Simulation summary

EAM (force field) predicts that Co3Au (Pm-3m, cubic) has a Voigt–Reuss–Hill shear modulus of 53.16 GPa, an isotropic Young's modulus in the Voigt–Reuss–Hill (VRH) scheme of 144.7 GPa, a highest Γ-point phonon frequency of the simulation cell of 249.3 cm^-1, an alloy formation energy referenced to the Fm-3m phases of gold and cobalt of -35.84 meV/atom, a VRH Poisson's ratio of 0.361 and a longitudinal sound velocity vl (polycrystalline) of 4.459 km/s.